With DFT-PBEsol, we obtain for SrAu$_5$Zn [I$\bar{4}$m2] a density of states within about 0.2 eV of the Fermi level of 0.398 states/eV per atom.